Calculated properties

| Compound | Symmetry | Case | Method | Remark | Result |
|---|---|---|---|---|---|
| TaNbN2 | P-6m2 | (11-20) surface, 7.4 Å film | PBE | - | mean distance to the closest neighbouring atom 2.144 angstrom; z_max − z_min of the slab's atomic positions 5.738 angstrom; smallest interatomic separation 2.048 angstrom |
| alpha-zirconium nitride iodide | - | free-standing 2D crystal, 1L | r2SCAN+D3(BJ) | - | mean distance to the closest neighbouring atom 2.420 angstrom; vertical distance between the top and bottom atoms 6.326 angstrom; cell parameter a 3.745 angstrom; unit-cell edge length b 4.102 angstrom |
| WMo2ReS8 | Pm | free-standing 2D crystal, 2L | PBE+D3(BJ) | - | mean distance to the closest neighbouring atom 2.391 angstrom; vertical distance between the top and bottom atoms 9.226 angstrom; mean layer spacing 6.012 angstrom |
| HfZr2N3 | I4/mmm | (001)-oriented surface, 13.6-Å-thick slab | PBEsol | - | mean distance to the closest neighbouring atom 2.213 angstrom; z_max − z_min of the slab's atomic positions 11.39 angstrom; smallest interatomic separation 2.129 angstrom |
| ordered Ta0.5Nb0.5As0.5P0.5 | Imm2 | (100)-oriented surface, 5.0-Å-thick slab | PBEsol | - | mean distance to the closest neighbouring atom 2.474 angstrom; z_max − z_min of the slab's atomic positions 3.692 angstrom; smallest interatomic separation 2.359 angstrom |
| alpha-Ti | P63/mmc | (0001) surface, 16.2 Å film | PBE | - | mean distance to the closest neighbouring atom 2.800 angstrom; z_max − z_min of the slab's atomic positions 13.75 angstrom; smallest interatomic separation 2.750 angstrom |
| Heusler Co2MnGa | Fm-3m | (110) surface, 6.0 Å film | PBEsol | - | mean distance to the closest neighbouring atom 2.385 angstrom; z_max − z_min of the slab's atomic positions 4.258 angstrom; smallest interatomic separation 2.331 angstrom |
| TiVP2Te6 | C2 | free-standing 2D crystal, 1L | rVV10 | - | mean distance to the closest neighbouring atom 2.565 angstrom; vertical distance between the top and bottom atoms 3.650 angstrom; cell parameter a 6.996 angstrom; unit-cell edge length b 11.80 angstrom |
| ordered Ge0.5Si0.5O2 | P2_1 | (001)-oriented surface, 21.4-Å-thick slab | PBE | - | mean distance to the closest neighbouring atom 1.660 angstrom; z_max − z_min of the slab's atomic positions 21.09 angstrom; smallest interatomic separation 1.623 angstrom |
| ScAlN2 | - | (110) film, about 8 Å thick ({100} on the underlying cubic axes), with Y for the outermost Sc | LDA | - | mean distance to the closest neighbouring atom 2.043 angstrom; vertical distance between the top and bottom atoms 7.153 angstrom; nearest-neighbour distance from a substitution site to the rest of the slab 2.159 angstrom |
| NiIn2 | I4/mcm | (101)-oriented surface, 10.5-Å-thick slab | PBE | - | mean distance to the closest neighbouring atom 2.644 angstrom; z_max − z_min of the slab's atomic positions 9.133 angstrom; smallest interatomic separation 2.586 angstrom |
| GdS | Fm-3m | (110) surface, 3.9 Å film | PBEsol | not the ground state | mean distance to the closest neighbouring atom 2.642 angstrom; z_max − z_min of the slab's atomic positions 2.139 angstrom; smallest interatomic separation 2.642 angstrom |